Calculated properties

[r2SCAN+rVV10 shifted to the HSE06 gap] ordered Ba₀.₇₅Sr₀.₂₅Te (space group Cmmm): static index of refraction (electronic only) = 2.33, high-frequency dielectric constant = 5.44, RI at 589 nm = 2.54, birefringence Δn at long wavelengths = 0.002, birefringence at a wavelength of 589 nm = 0.003, optical absorption edge at 1 μm⁻¹ (direct transitions only) = 2.71 eV